Q: What does PBEsol give for AgCuCdGeS<sub>4</sub> in I-4?
A: The Debye temperature from elastic constants is 265.5 K.

Q: What does PET-OMat-S (machine-learned potential) give for MgLu<sub>2</sub>GeO<sub>6</sub> in R-3?
A: The lowest optical phonon frequency at Γ (imaginary shown as negative) is 108.5 1/cm, the mean phonon thermal conductivity κ<sub>ph</sub> at a temperature of 300 K is 4.128 W/mK, the κ<sub>L</sub> (⊥ c, 300 K) is 4.716 W/mK, the lattice contribution to the c-axis thermal conductivity at 300 K is 2.951 W/mK and the direction-averaged lattice contribution to the thermal conductivity at 300 K with every element isotopically pure is 4.143 W/mK.

Q: What does HSE06 give for Ta2Pb2CGe3 in Pmm2 (remark: without LO-TO splitting)?
A: The highest Γ-point phonon frequency is 686 1/cm.

Task: estimate the SevenNet-0 (machine-learned potential) result for Zr4ZnInN2 in P-6m2.
Answer: ΔH<sub>f</sub> -1.04 eV atom⁻¹